* second transition state in the aqueous cleavage of the Sn-O bond of Sn(OH)3-OGa(OH)2(H2O) (a cluster model of an oxide of In, Ga, Zn or Sn, such as IGZO or ITO) by HCl, 3 further explicit waters, etchant at 1 mol/L, its parts already together, a path on which the metal first binds the new group; at this point: Sn-O breaks: B3LYP-D4/C-PCM Sn-O bond distance (bond to the leaving group) 3.035 Å, magnitude of the imaginary frequency ν‡ 100 cm^-1
* TS2 for cleavage of the Sn–O bond of the SnO2 model cluster SnF3-OSn(OH)3 by HF in water, 3 further explicit waters, etchant at 1 mol/L, a path on which the metal first binds the new group; at this point: Sn-O breaks: B3LYP-D4/C-PCM Sn-O bond distance (bond to the leaving group) 3.465 Å, magnitude of the imaginary frequency ν‡ 51 cm^-1